Calculated properties

crystal, space group, theory, transverse speed of sound in a polycrystal [km/s], elastic Debye temperature [K]
ordered Cd0.2Zn0.8Se0.2Te0.8, Imm2, GGA-PBEsol, 1.971, 216.4